Simulation summary

## RbMnBr3 (P63cm)
r2SCAN+U+rVV10 results
nearest-neighbour Mn–Br distance: 2.67 Å
nearest-neighbour Rb–Br distance: 3.51 Å